According to r2SCAN+rVV10 with HSE06 band edges, an orthorhombic Si2N2O(010)/hexagonal BN(0001) stack has a valence band lineup (Si2N2O measured from BN) of -0.839 eV and a conduction band lineup (Si2N2O measured from BN) of 0.295 eV. According to r2SCAN+rVV10 with HSE06 band edges, a cubic GaP(110)/rhombohedral Th3N4(01-15) stack, lattice match 3 has a valence band lineup (GaP measured from Th3N4) of -0.613 eV and a conduction band lineup (GaP measured from Th3N4) of -0.635 eV. According to r2SCAN+rVV10 with HSE06 band edges, a hexagonal AlN(10-10)/tetragonal SnO2(100) stack has a valence band lineup (AlN measured from SnO2) of 0.514 eV and a conduction band lineup (AlN measured from SnO2) of 3.30 eV. At the r2SCAN+rVV10 with HSE06 band edges level, an orthorhombic SrZrO3(010)/cubic Ge(100) stack shows a valence band lineup (SrZrO3 measured from Ge) of -3.36 eV and a conduction band lineup (SrZrO3 measured from Ge) of 1.27 eV. Measurements on the interface of GaN with Al0.25Ga0.75N find a conduction band offset of 0.36 eV (in size). According to r2SCAN+rVV10 with HSE06 band edges, a monoclinic AlGa3N4(010) [wurtzite (11-20)]/hexagonal GaN(11-20) stack has a valence band lineup (AlGa3N4 measured from GaN) of -0.301 eV and a conduction band lineup (AlGa3N4 measured from GaN) of 0.232 eV. According to r2SCAN+rVV10 with HSE06 band edges, a cubic Ar(110)/orthorhombic BaZnF4(010) stack has a valence band lineup (Ar measured from BaZnF4) of -1.87 eV and a conduction band lineup (Ar measured from BaZnF4) of 1.37 eV. According to r2SCAN+rVV10 with HSE06 band edges, a tetragonal SnF4(001)/tetragonal YPO4(110) stack has a valence band lineup (SnF4 measured from YPO4) of -1.76 eV and a conduction band lineup (SnF4 measured from YPO4) of -4.09 eV. At the r2SCAN+rVV10 with HSE06 band edges level, a cubic NaF(100)/orthorhombic Ca2SnO4(101) stack shows a valence band lineup (NaF measured from Ca2SnO4) of -2.83 eV and a conduction band lineup (NaF measured from Ca2SnO4) of 1.53 eV.